Formula	Symmetry	System	Method	Remark	Lowest zone-center optical phonon frequency (negative if imaginary) [1/cm]
hexagonal AuMn3V2	P63/mmc, hexagonal	-	DFT-PBEsol	-	61.64
cubic Be3HgS4	P-43m, cubic	-	PBEsol+D3(BJ)	-	85.84
orthorhombic GaInNa2Se4	Amm2, orthorhombic	-	MACE-MPA-0 (machine-learned potential)	-	28.28
cubic CrPt2Sn	Fm-3m, cubic	-	DFT-r2SCAN	not the ground state	65.19
tetragonal La2N2Se2Ti	I4/mmm, tetragonal	-	DFT-PBEsol	-	-387.1
tetragonal AlBaFTe2	P4/mmm, tetragonal	-	PET-MAD-S 1.6 (machine-learned potential)	-	-254.5
orthorhombic PtRuY	Imma, orthorhombic	-	PET-OMat-S (machine-learned potential)	-	43.87
V11Mn	Immm	-	PET-OMat-S (machine-learned potential)	-	140.0
tetragonal Bi3BrO4	P4/mmm, tetragonal	-	MACE-MPA-0 (machine-learned potential)	-	48.09
triclinic FInO3Se	P-1, triclinic	-	SevenNet-l3i5+D3(BJ) (machine-learned potential)	-	61.27
monoclinic BiSSc4SeTe	P2/m, monoclinic	-	PET-OMAD-S (machine-learned potential)	-	54.03
tetragonal FeNi4	I4/m, tetragonal	-	DFT-PBEsol	-	201.2
rhombohedral GeSc4SnTe8	R3m, rhombohedral	-	PET-MAD-S 1.6 (machine-learned potential)	-	44.86
rhombohedral NbS7SeSn3	R3m, rhombohedral	-	MACE-MPA-0 (machine-learned potential)	-	43.58
RhCo2Pt2Al5	P4/mmm	-	DFT-PBEsol	-	47.65
rhombohedral Rh4Sc3Zn	R-3m, rhombohedral	-	PET-OMat-S (machine-learned potential)	-	103.5
C32H16O6	P21/c	at 3 GPa	HSE06+D3(BJ)	doubtful: the cell isn't fully relaxed	25.18
tetragonal CuMnZr4	P4/mmm, tetragonal	-	PET-OMat-S (machine-learned potential)	-	52.45
trigonal Co2Fe3Ni	P-3m1, trigonal	-	EAM (force field)	-	136.4
Pd3Se4	Fd-3m	-	HSE12s	-	85.78
Fe5PtNi2	I4/mmm	-	PET-OMat-S (machine-learned potential)	-	94.92
triclinic C12H16NiO2S8	P-1, triclinic	at 2 gigapascals	r2SCAN+D3(BJ)	-	60.52
tetragonal NiPdSi	P4/nmm, tetragonal	-	DFT-PBEsol	-	129.6
CdZn5Se4Te2	P31m	-	SevenNet-l3i5 (machine-learned potential)	-	41.96